Simulation summary

Task: estimate the r²SCAN result for cubic Pr3 Sn1 (Pm-3m).
Answer: shear modulus 25 GPa and Young's modulus 63 GPa